(001)-oriented scheelite ZrGeO4 surface, 7.9 Å thin film by HSE06@PBE -> calculated lowest direct bandgap 5.842 eV
InAlGa2O6 [R3] by r2SCAN (remark: doubtful) -> harmonic average of the effective mass of holes over crystal directions 1.628 mₑ
3C-SiC [F-43m], (110) surface, 14.0 Å film, hydrogen-capped by HSE06@PBE -> valence band maximum below the vacuum level 5.65 eV
GaAl6P7 [Cm], point defect Ti_Al (site 3 of 6), 1 of 18 replaced by r2SCAN -> substitution energy E_sub 0.85 eV
In4PAs2Sb [Cmmm] by PET-OMat-S (machine-learned potential) -> bulk elastic modulus 56 GPa
(100)-oriented BiCuSeO surface [P4/nmm], 7.9 Å thin film by HSEsol -> EA 3.76 eV
MgScGaO4 [R3m], point defect V_Sc[0], 28-atom supercell by r2SCAN -> net μ_spin per cell 3.001 Bohr magnetons, maximum site-projected spin moment 0.580 Bohr magnetons
B19 TiPt, point defect Ag_Pt, 1 of 16 replaced by PBE -> substitution energy E_sub 1.96 eV
Nb3Te4 [P63/m], (0001) surface, 5.5 Å film by PBE -> mean NN distance 2.745 Å, film thickness t from the outermost nuclear positions 4.280 Å, shortest nearest-neighbor distance 2.647 Å
TaW2MoSi8 [P2/m], point defect B_i[0], 24-atom simulation cell, with respect to the elemental phases by r2SCAN -> formation energy 1.47 eV
monoclinic InSe [C2/m], 2D form, N = 3 layers by PBE+D3(BJ) -> mean NN distance 2.690 Å, z_max − z_min of the atomic positions 12.18 Å, average interlayer distance d 4.460 Å
TiGeO4 [Pnc2], point defect Al_Ti, 1 of 4 replaced by HSE06 -> calculated width of the largest electronic gap close to EF 3.188 eV, calculated energy separation between the highest filled and lowest empty states 0.239 eV, net μ_spin per cell 0.999 Bohr magnetons, maximum site-projected spin moment 0.301 Bohr magnetons
MgTe, (110)-oriented film, ≈12 Å thick, Te → Se substitution at the outermost Te sites by HSE06@PBE -> calculated bandgap energy 1.32 eV
MgCu2ZrC2 [P4/mmm], point defect V_Cu[0], 24-atom simulation cell, with respect to the elemental phases by PBE -> formation energy 1.73 eV
Pt2GeSi [P21/m] by PBEsol -> average DOS within approximately ±0.2 eV of the Fermi level 0.243 states/eV per atom
zinc-blende CdSe [F-43m], (110) surface, 13.2 Å film by HSE06@PBE -> valence band maximum below the vacuum level 6.25 eV [measured: CdSe (wurtzite, P63mc): ionisation energy = 6.62 eV ((110) face, photothreshold)]